First-principles data

Crystal & Space group & Theory & Result \\
\hline
Mg₂Ir₂Al & Immm & r²SCAN & interband ε2 at 3 eV 8.4; interband ε2 at 5 eV 9.9 \\
Li4Co3OF11 & P1 & r²SCAN+U & average Bader volume per Li atom 3.1 Å^3; average Bader volume per Co atom 7.5 Å^3; average Bader volume per O atom 12.2 Å^3; average Bader volume per F atom 13.3 Å^3 \\
K₂BaUF₈ & I4̄m2 & r²SCAN+U & magnetic moment 0.17 μ_B/atom \\
BaLaS₂ & R3̄m & r²SCAN+rVV10 & formation energy -2.43 eV/atom \\